DFT results

compound & symmetry & case & method & remark & result \\
\hline
tetragonal Mg$_2$Au$_4$AgZn & P4/mmm, tetragonal & $\mathrm{In_{Mg}}$ center (14-fold site), on 1 of 8 sublattice sites & r2SCAN & doubtful: the k-mesh, or the interpolation on it, may be too coarse & lattice parameter along the a axis 4.360 angstrom; c 7.172 angstrom \\
triclinic As$_2$Te$_3$ & P$\bar{1}$, triclinic & - & rVV10 & - & lattice parameter along the a axis 4.133 angstrom; b lattice parameter 7.564 angstrom; c 10.20 angstrom \\
trigonal La$_2$Ir & P$\bar{3}$m1, trigonal & - & r2SCAN & - & lattice parameter along the a axis 4.250 angstrom; c 6.831 angstrom; volumetric mass density 7.305 g/cm3; avg. NN distance r$_{NN}$ 2.869 angstrom; min. internuclear distance 2.869 angstrom \\
fct CoPt & - & $\mathrm{Si_{Pt}}$ center, on 1 of 16 sublattice sites & r2SCAN & - & lattice parameter along the a axis 2.655 angstrom; c 3.774 angstrom; ⟨d$_{NN}$⟩ (dopant site, 12-fold coordination) 2.630 angstrom; change in cell volume per atom -0.308 % \\